First-principles data

Compound; Symmetry; Method; Result; experimental value
hexagonal SnTa3Te6; P63/mcm; r²SCAN+rVV10; cell volume per atom 28.7 A^3/atom; -
monoclinic Cu3OF5; P21; r2SCAN meta-GGA; O local moment 0.32 μ_B; -
monoclinic RbC2AsO6; C2/c; r2SCAN meta-GGA; "conduction-band density-of-states effective mass 8.7 m_e; effective DOS N_c (T = 300 K) 6.5e+20 cm⁻³; energy separation to the next conduction band 0.09 eV; hole effective mass 3.5 m_e; hole density-of-states effective mass 6.4 m_e; effective valence band density of states (300 K) 4.1e+20 cm⁻³"; -
Hf2ZrNiRh2Al3; Amm2; r2SCAN meta-GGA; "single-crystal elastic constant C11 189 GPa; single-crystal elastic constant C12 144 GPa; single-crystal elastic constant C13 147 GPa; single-crystal elastic constant C22 243 GPa; single-crystal elastic constant C23 98.5 GPa; single-crystal elastic constant C33 243 GPa"; -
tetragonal Hf2AgZn2; P4/mbm; r2SCAN meta-GGA; formation energy per atom -0.17 eV atom⁻¹; -
cubic NbWCr4; F-43m; r2SCAN meta-GGA; "Nb-4d N(E_F) per eV per Nb atom 1.13; W-5d N(E_F) per eV per W atom 1.08; Cr-3d N(E_F) per eV per Cr atom 1.12"; -
Sr3Ga2TaO9; P-3m1; r2SCAN meta-GGA; formation energy per atom -2.76 eV atom⁻¹; -
orthorhombic Ag2O; Cmcm; r2SCAN meta-GGA; electron effective mass 1.00 m_e; Ag2O (Pn-3m): electron mass 0.7 m_e